Hf3TiRu2 (Amm2) was studied in DFT-HSE06, where its computed electronic band gap equals 0.0 eV. Within TM, HfZr5N6 (hafnium zirconium nitride) (P-62m) is found to have a DOS near EF (about ±0.4 eV) of 0.583 states/eV per atom.